r²SCAN run on RhNiCu2Al4 (space group C2), Pt substituting for Ni, 1 in 4 finished: substitution energy = -0.69 eV
LDA run on CrGe (space group P6/mmm), (10-10) surface, 18.6 Å film (remark: doubtful: it includes the strain energy of another functional's geometry) finished: surface energy per unit area = 2.11 J/m²